First-principles data

WNbGeSi3 (Pm)
functional: GGA-PBE
average DOS within approximately ±0.4 eV of the Fermi level: 0.258 states/eV per atom

HfTaAlC (P-3m1)
functional: r²SCAN
average DOS within approximately ±0.4 eV of the Fermi level: 0.308 states/eV per atom

Ru-Co-Cu-Al compound Ru$_2$CoCuAl$_8$ (P4/mmm), Fe dopant on a Ru site (next to 8 Al and 2 Co), 1-in-8 replacement
functional: GGA-PBE
average DOS within approximately ±0.4 eV of the Fermi level: 0.415 states/eV per atom

Si$_2$CGe (Cm), B dopant on a C site (site 1 of 3), with 16.7% boron
functional: LDA
average DOS within approximately ±0.4 eV of the Fermi level: 0.122 states/eV per atom